{"formula": "monoclinic ordered MgAl0.5In1.5Te4", "sg": "C2", "xc": "r²SCAN", "hole conductivity effective mass (directional harmonic mean) [m_0]": 0.522, "alloy formation enthalpy from the Ama2 parent compounds MgAl2Te4 and MgIn2Te4 [meV atom⁻¹]": 1.407}
{"formula": "monoclinic As4O2SeS3", "sg": "Cm", "xc": "HSE06+D3", "remark": "doubtful", "hole conductivity effective mass (directional harmonic mean) [m_0]": 1.091}
{"formula": "Cr2Ga2Se3S3", "sg": "Cm", "xc": "rev-vdW-DF2", "remark": "doubtful", "hole conductivity effective mass (directional harmonic mean) [m_0]": 0.835}
{"formula": "orthorhombic CdSr2PAs", "sg": "Cmc21", "xc": "GGA-PBEsol", "hole conductivity effective mass (directional harmonic mean) [m_0]": 0.283}